DFT results

compound & space group & system & method & remark & result \\
\hline
amorphous Al2O3 bearing 7.2 OH groups per square nanometer & - & C atom (bonded to 3 H and C; one of 3 alike) of intact adsorbed (3-aminopropyl)triethoxysilane, coverage 0.45 per nm² & PBEsol ΔSCF on r2SCAN+rVV10 geometries & its lab check passed, but had no case like this; one small patch, and a learned potential made the glass; the surface is metastable, as it has a lower form & binding energy Eb of the carbon 1s level with respect to the vacuum level of the surface without adsorbates (calibrated to one measured line) 290.31 eV \\
the reaction MoCl4* + SiI3* → MoCl3* + SiClI3* on Mo/Si-terminated tetragonal MoSi2(110) & - & - & r2SCAN+rVV10//rev-vdW-DF2 & the same calculation in rev-vdW-DF2 missed its lab check & activation barrier with respect to the separately adsorbed reactants 1.37 eV \\
β-Si3N4(0001) with respective NH2 and NH surface densities of 6.0 and 6.0 nm⁻² & - & reaction N-SiH2I* + NH2 → N-SiH2(NH2)* + I (ligand's substitution by a radical; following N-H* + SiH2I2 → N-SiH2I* + HI; the grafted Si is bonded to one NH of the surface), 1.50 nm² cell & HSE06-D3(BJ)//r2SCAN+rVV10 & the products apart lie too high, without the free I atom's spin-orbit coupling & theoretical post-reaction bandgap of the thin slab with surface states included and any volatile product desorbed 4.18 eV; highest occupied level of the slab relative to the vacuum level after the reaction and removal of any gaseous product -4.91 eV; vacuum-referenced LUMO level of the slab after the step and desorption of any gaseous product -0.73 eV \\
clean Ge(001)-2×1 & - & reaction Ge2H6(g) → Ge2H5* + H* (dissociative adsorption; Ge2H5 goes to the Sn atom and H to the Ge atom) at neighbouring atoms of two dimers in one row (bare Ge and bare Sn), 2.56 nm² cell & HSE06-D3(BJ)//r2SCAN+rVV10 & not checked against measurements & pre-reaction adsorption energy, negative when bound -0.78 eV; reaction energy with the separated reactants as the zero of energy, to the product -1.57 eV \\
monoclinic HfO2 & - & W at an interstitial site, charge 0, atom: W with 6 O at 2.07 to 2.26 Å and 4 Hf at 2.60 to 2.83 Å, part of the defect & PBEsol ΔSCF on r2SCAN geometries & such values missed their lab check, which had only other elements; the ground state's spin is unsure & W 4f core-level binding energy shift relative to substitutional W on the Hf site in charge state +2 -5.56 eV \\
transition state for gas-phase ligand exchange between SiHBr3 and SiH4 to give SiH2Br2 and SiH3Br & - & singlet path & ωB97X-D3(BJ) & - & forming Si–Br bond length 2.61 Å; MBO(Si···Br) for the bond being formed 0.53 \\
amorphous Ga-Zn-O with Ga:Zn = 2:1 & - & 48 Ga atoms, defect-free, quenched sample 6 & HSE06 on r2SCAN geometries & such values missed their lab check; a learned potential made the glass & mean absolute ⁷¹Ga quadrupolar coupling constant C_Q over all sites 17.0 MHz; site-averaged magnitude of the ⁷¹Ga NMR quadrupolar coupling C_Q (39 sites with 4 O in the first coordination shell) 17.7 MHz; site-averaged magnitude of the ⁷¹Ga NMR quadrupolar coupling C_Q (8 sites with 5 O in the first coordination shell) 13.1 MHz \\
amorphous InGaZnO_x (In/Ga/Zn molar ratio 3/1/1) & - & O atom (bonded to 2 In, 1 Ga and 1 Zn; 3.30 Å from the defect) at an O vacancy holding two H (charge +2; as one H on metal and a hydroxyl; the missing O was bonded to 1 In and 2 Ga; nearest metals Ga at 1.9 Å, Ga at 2.2 Å, In at 2.8 Å, In at 3.4 Å and In at 3.5 Å) & DFT (r2SCAN) & not checked against measurements; a learned potential made the glass; without the cell's charged background, about 0.2 eV higher per unit of positive charge; with the core hole its sign may differ & initial-state O 1s core-level binding energy shift relative to the O average in the defect-free film 0.26 eV; change in the atom's initial-state O 1s binding energy on introducing the defect 0.21 eV \\
gaseous Cr(CO)5(PH3) & - & name: pentacarbonyl(phosphine)chromium & ωB97M-V//ωB97X-D3(BJ) & not checked against measurements; the double hybrid and the other functionals disagree & VIE 7.75 eV \\
YCoGe2 & Cmcm & (111) top surface, current along [10-1], single crystal with fully diffuse surfaces & r2SCAN + a Boltzmann size-effect model & not checked against measurements; its bulk resistivity comes from a calculation that missed its lab check & film resistivity ρ at t = 5 nm, T = 295 K 26.1 μΩ-cm; film resistivity ρ at t = 10 nm, T = 295 K 20.7 μΩ-cm; film resistivity ρ at t = 20 nm, T = 295 K 18.0 μΩ-cm \\
CuCl2(001) & - & reaction Cu* + 2 Cl* + H(Me2amd)(g) → Cu vacancy + CuCl(Me2amd)(g) + HCl(g) (Me2amd = N,N'-dimethylacetamidinate) at a top Cu atom (originally bonded to 4 Cl), 1.67 nm² cell & RPBE//r2SCAN+rVV10 & r2SCAN+rVV10 missed its lab check on which materials etch; a lower magnetic state may exist; its electronic state is in doubt & overall reaction energy per removed atom 1.41 eV \\
amorphous HfO2 on amorphous In3GaZn2O8 & - & Zn atom (bonded to 3 O at 1.85 to 1.94 Å; 2.1 Å from the defect's centre; 1.5 Å into the amorphous In3GaZn2O8 from the interface) at an O vacancy (charge +2; 0.5 Å into the amorphous In3GaZn2O8 from the interface) in a stack & hybrid DFT (HSE06) & one small model of the interface; includes a wider rearrangement of the stack & IAO partial charge on Zn in the ground state 1.49 e \\
arsenic vacancy near the interface between HfO2 and Ga-terminated GaAs(001) & - & 7.6 Å into the GaAs from interface 1, the upper cation-terminated (001) face of GaAs against HfO2, at a site bonded to 4 Ga & hybrid DFT (HSE06) & one site in one model; the defect moves or rebonds away from this site; this method missed its lab check & -1/-3 trap level above the GaAs valence band edge 1.16 eV; (-1/-3) charge transition level below the CBM of GaAs 0.09 eV; thermodynamic charge-state transition energy (-1/-3) measured from the valence band top of amorphous HfO2 3.31 eV; separation between the amorphous HfO2 conduction-band edge and the -1/-3 trap level, EC − Et 2.25 eV \\
amorphous Ga-Zn-O with Ga:Zn = 1:2 & - & H atom (neighbours Ga at 1.68 Å (which has 4 O), Zn at 1.93 Å (3 O); nearest O at 2.60 and 2.66 Å) at an O vacancy holding one H (charge 0; as H on metal; the missing O was bonded to 1 Ga and 3 Zn; nearest metals Ga at 2.0 Å, Zn at 2.0 Å, Zn at 2.5 Å, Zn at 2.5 Å and Zn at 2.8 Å) & DFT (r2SCAN) & not checked against measurements; a learned potential made the glass; this form is never the stable one in HSE06 & ¹H a_iso 46.5 MHz; smallest-magnitude eigenvalue of the ¹H hyperfine matrix 43.3 MHz; intermediate-magnitude principal value of the ¹H hyperfine tensor 44.7 MHz; ¹H A-tensor principal value (largest by absolute value) 51.5 MHz \\
zinc-blende GaAs & - & complex of antisite As on the Ga sublattice and a substitutional Be impurity at the Ga site, charge 0, spin 1/2, about Cs symmetry, nucleus: Ga with 4 As at 2.45 to 2.46 Å, 10.14 Å from the atom with the most spin & r2SCAN on HSE06 geometries & the isotropic part lacks core polarization; in a test radical the isotropic part was over 25% off the all-electron value & A_iso(⁶⁹Ga) 65.6 MHz; anisotropic part (A∥ − a_iso)/2 of the ⁶⁹Ga hyperfine interaction 2.23 MHz \\
Ir & Fm-3m, #225 & Cl-O pair (both atoms off-center substitutionals on Ir sites), 108-site supercell, 3.04 Å apart, on lattice sites 3.85 Å apart, sharing no host neighbours, Cl beside 3 Ir, O beside 3 Ir & PBEsol on rescaled r2SCAN geometries & the same calculation in r2SCAN missed its lab check on indium's pairs in Cu and Ag; may include binding to the vacancies beside the guests; the interaction reaches far, so further shells and periodic images may matter & binding energy of the complex (positive if association is favoured) 0.224 eV \\
α-quartz GeO2 & P3_121, #152 & complex of a substitutional Al impurity at the Ge site and a substitutional Si impurity at the Ge site, charge +1, spin 1, about C1 symmetry, nucleus: O with 1 Si at 1.70 Å and 1 Al at 1.82 Å, 2.87 Å from the atom with the most spin & PBEsol on HSE06 geometries & - & ¹⁷O A_iso -9.32 MHz; ¹⁷O dipolar hyperfine coupling T (A∥ = a_iso + 2T) -37.9 MHz; ¹⁷O nuclear quadrupole coupling e²Qq/h -6.77 MHz; net spin within the atom's Voronoi cell 0.509 electrons \\
zircon-type ZrSiO4 & - & complex of a substitutional F impurity at the O site and a substitutional P impurity at the Si site, charge +1, spin 1/2, about Cs symmetry, nucleus: O with 1 Si at 1.64 Å and 2 Zr at 2.15 to 2.29 Å, 2.79 Å from the atom with the most spin, mean of 2 alike & hybrid DFT (HSE06) & this charge is never the stable one & oxygen-17 hyperfine interaction tensor eigenvalue closest to zero -13.6 MHz; intermediate-magnitude principal value of the ¹⁷O hyperfine tensor -13.8 MHz; oxygen-17 hyperfine interaction tensor eigenvalue farthest from zero -37.7 MHz; core-polarization contribution to the ¹⁷O isotropic hyperfine coupling constant 6.18 MHz \\
amorphous In-Zn oxide (In:Zn = 2:1) & - & O atom (bonded to 3 In and 1 Zn; 2.93 Å from the defect) at interstitial H (charge -1; as H on metal; nearest metals Zn at 1.9 Å, In at 2.0 Å, Zn at 2.1 Å, Zn at 2.8 Å and In at 3.3 Å) & HSE06 on r2SCAN geometries & such values missed their lab check; a learned potential made the glass; usually not the lowest form at this charge & ¹⁷O NMR quadrupolar coupling parameter C_Q -2.27 MHz \\
amorphous InGaZnO_x (In/Ga/Zn molar ratio 2/1/3) & - & O atom (bonded to 2 In and 2 Zn; 3.98 Å from the defect) at an O vacancy (charge +2; the missing O was bonded to 2 In and 2 Zn; nearest metals Zn at 1.8 Å, In at 2.6 Å, Zn at 2.6 Å, In at 2.7 Å and In at 3.4 Å) & HSE06 on r2SCAN geometries & such values missed their lab check; a learned potential made the glass; includes a lasting rearrangement of the glass & ¹⁷O NMR quadrupolar coupling parameter C_Q -2.35 MHz \\
amorphous SiO2 with 4.1 OH per nm² & - & band of the antisymmetric C-H stretch of CH3 bonded to C (2 modes per cell) at the reacting site after the step O-H* + O-Si(nPr)Cl2* → (O)2Si(nPr)Cl* + HCl (earlier: Si(nPr)Cl3 binds at O-H and loses Cl as HCl), 1.5 nm² cell & DFT (PBEsol) & one small patch, and a learned potential made the glass; the product may have lower forms & mean bond length ⟨r⟩ of the stretching bonds 1.103 Å \\
Sn_Ga near the a-HfO2/a-InGaZnO4 interface & - & 1.1 Å into the amorphous InGaZnO4 from interface 1 & HISS & one site in one model; shallow levels aren't counted; a lower state of another sort isn't counted & charge state stable throughout the band gap of amorphous InGaZnO4 1 e \\
IrAl & Pm-3m, #221 & vacancy-mediated migration of Si, on Al's site, paired with a vacancy of Al & PBEsol on r2SCAN geometries & the same calculation in r2SCAN missed its lab check; an upper bound & Ea for diffusion at constant cv 2.19 eV \\
Zn2SnO4 (P4122):Mo_Zn 12.5%, 3.1×10²¹ cm⁻³ & - & periodic array of neutral dopants, site beside 6 O, at the undoped r2SCAN lattice, no spin-orbit coupling & HSE06 on r2SCAN geometries & not checked against measurements; unreliable, as the coarse k-mesh may polarize the carriers falsely & conduction band edge spin splitting (minority minus majority) 0.024 eV \\